Ag2TeI6 (R-3, no. 148) by rVV10 -> formation energy -0.5 eV per atom
Zn2RhBa (R3m, no. 160) by HSE06 (remark: doubtful: it includes the strain energy of another functional's geometry) -> formation energy -0.4 eV per atom
Zn3BeS2Se2 (Amm2, no. 38) by r2SCAN -> formation energy -0.9 eV per atom
Pd2SrSiSb (I4mm, no. 107) by rev-vdW-DF2 -> formation energy -0.7 eV per atom